Computed values

## amorphous Al2O3 surface bearing 7.2 OH groups per nm², reaction O-H* + B2H6 → O-B2H5* + H2, 1.11 nm² cell
ωB97M-V//r2SCAN+rVV10 results
remark: not checked against measurements; one patch of a glass that a learned potential made; the slab has a lower form
reaction energy (from the separated reactants to the separated products, with the surface annealed): -0.75 eV

## β-Si3N4(0001) surface with 6.0 NH2/nm² and 6.0 NH/nm², reaction Hf-N-H* + AlMe3 → Hf-N-AlMe2* + CH4 (next cycle's ligand exchange; following N-H* + HfCl4 → N-HfCl3* + HCl and then N-HfCl3* + NH3 → N-HfCl2(NH2)* + HCl and then N-HfCl2(NH2)* + NH3 → N-HfCl(NH2)2* + HCl and then N-HfCl(NH2)2* + NH3 → N-Hf(NH2)3* + HCl; the grafted Hf is bonded to one N and two NH2 of the surface), 1.50 nm² cell
RPBE//r2SCAN+rVV10 results
remark: not checked against measurements
adsorption energy before reaction (negative if bound): -0.82 eV
reaction energy (from the separated reactants to the separated products): -1.81 eV
reaction energy (from the separated reactants to the separated products, at the best site found): -1.84 eV
reaction energy (from the separated reactants to the adsorbed products, before desorption): -1.74 eV
desorption energy of the gaseous product: -0.07 eV